Calculated properties

| Formula | Symmetry | Functional | Remark | Mean carrier speed at the Fermi energy [10⁵ m/s] |
|---|---|---|---|---|
| ZnGe | Cm | DFT-PBEsol | doubtful | 6.539 |
| Zn<sub>3</sub>Ba | P4/mmm | DFT-PBEsol | doubtful | 5.081 |